Simulation summary

| Formula | Space group | Method | Remark | ΔH_mix relative to CdAlAsSe (R3m) and CdAlSbSe (R3m) [meV/atom] |
|---|---|---|---|---|
| Cd3Al3Sb2AsSe3 | Cm | hybrid DFT (HSE06) | doubtful: it includes the strain energy of another functional's geometry | -0.183 |